DFT results

[r2SCAN] NiPtSi₂ (No. 11): F_vib including zero-point energy at 50 K = 42 meV atom⁻¹, F_vib including zero-point energy at 100 K = 40 meV atom⁻¹, F_vib including zero-point energy at 200 K = 26 meV atom⁻¹, F_vib including zero-point energy at 298 K = 3 meV atom⁻¹, F_vib including zero-point energy at 600 K = -110 meV atom⁻¹, F_vib including zero-point energy at 1000 K = -318 meV atom⁻¹
[r2SCAN] AgCu₂PS₄ (No. 121): F_vib including zero-point energy at 50 K = 39 meV atom⁻¹, F_vib including zero-point energy at 100 K = 35 meV atom⁻¹, F_vib including zero-point energy at 200 K = 17 meV atom⁻¹, F_vib including zero-point energy at 298 K = -11 meV atom⁻¹, F_vib including zero-point energy at 600 K = -139 meV atom⁻¹, F_vib including zero-point energy at 1000 K = -366 meV atom⁻¹
[r2SCAN] Ta₂Ni₂₁B₆ (No. 225): F_vib including zero-point energy at 50 K = 51 meV atom⁻¹, F_vib including zero-point energy at 100 K = 49 meV atom⁻¹, F_vib including zero-point energy at 200 K = 38 meV atom⁻¹, F_vib including zero-point energy at 298 K = 17 meV atom⁻¹, F_vib including zero-point energy at 600 K = -84 meV atom⁻¹, F_vib including zero-point energy at 1000 K = -275 meV atom⁻¹
[r2SCAN] spinel AgIn₅S₈: F_vib including zero-point energy at 50 K = 34 meV atom⁻¹, F_vib including zero-point energy at 100 K = 30 meV atom⁻¹, F_vib including zero-point energy at 200 K = 10 meV atom⁻¹, F_vib including zero-point energy at 298 K = -19 meV atom⁻¹, F_vib including zero-point energy at 600 K = -152 meV atom⁻¹, F_vib including zero-point energy at 1000 K = -387 meV atom⁻¹